PbAl4 [R-3m] was studied in PET-OMat-S (machine-learned potential), where its c11 equals 57.95 GPa, its c12 equals 60.78 GPa, its c13 equals 43.60 GPa, its c33 equals 71.06 GPa and its c44 equals 1.34 GPa.

Within DFT-PBEsol, Cd₃SSe₂ [Cm, #8] (-1.5% uniaxial strain along [001], other dimensions held) is found to have a CBM effective mass of 0.07 mₑ.

IrNi₃Si₄ [Pm, #6] was studied in DFT (LDA) (remark: doubtful: it includes the strain energy of another functional's geometry), where its formation energy from the elements equals -0.62 eV atom⁻¹.

3C-CSi (at 12 GPa) was studied in Vashishta (force field), where its enthalpy difference with respect to form 1 of the P63mc structure equals -10.26 meV/atom.

Within DFT-PBEsol, K₂NbO₆Ta [P4/mmm, #123] is found to have a volume per atom of 12.7 A^3/atom.

SnGeSe2 [Pmn21] was studied in DFT (LDA), where its volume per atom equals 23.6 A^3/atom.

CuZr [Pm-3m, #221] (+2% biaxial strain in the (111) plane) was studied in LDA+SOC, where its theoretical energy gap equals 0.00 eV.

SrNiIn4 [Cmcm] was studied in DFT-PBE, where its net magnetization equals 0.00 μB per atom.